Calculated properties

HSE gives ordered Sc₀.₈₇₅In₀.₁₂₅N (space group No. 139) a volume per atom of 11.5 Å³/atom. GGA-PBEsol gives ordered Pt₅Si₀.₅Ge₀.₅ (space group No. 2) a N(E) within ~0.4 eV of EF of 0.801 states/eV per atom. GGA-PBEsol predicts that tetragonal CsSrCl₃ has a volume per atom of 34.3 Å³/atom. PET-OMAD-S (machine-learned potential) predicts that Ti₃VC₂N₂ (space group No. 99) (remark: without LO-TO splitting) has a highest optical phonon frequency at Γ of 707 cm⁻¹. GGA-PBEsol gives VSiC2 (space group Pmn21) (on the lattice of WSiC2) a N(E) within ~0.2 eV of EF of 0.684 states/eV per atom, a near-EF spin polarization of 18.40 % and a largest atomic spin magnetic moment of 0.266 μ_B. GGA-PBEsol gives K₂NaLiSSe (space group No. 25) (-1% biaxial strain in the (100) plane) a calculated band gap of 2.49 eV. SevenNet-l3i5 (machine-learned potential) gives K₆OTe₂ (space group No. 225) an isotropic shear modulus μ (Hill approximation) of 7.83 GPa, a VRH-averaged elastic modulus E of 19.74 GPa, a stiffness matrix element C11 of 24.42 GPa, a stiffness matrix element C12 of 8.42 GPa, a stiffness matrix element C44 of 7.72 GPa and a Poisson's ratio (Voigt–Reuss–Hill average) of 0.261. r²SCAN predicts that Ru₂Co₃ (space group No. 12) (remark: doubtful) has a volume per atom of 12.2 Å³/atom.